When an ordered alloy formed by replacing 1 out of every 16 Cu atoms with Zn in Cu (space group Fm-3m) (Cu₁₅Zn (neutral, Im-3m), loaded in tension along [110] with the transverse and shear stresses relaxed) is calculated with r²SCAN (remark: not checked against measurements; earlier instabilities weren't tested), the ideal tensile strength (first maximum of the true stress) is 5.16 GPa, the nominal tensile strain at the stress maximum is 7.5 % and the change in ideal tensile strength relative to the pure host is -5.0 %.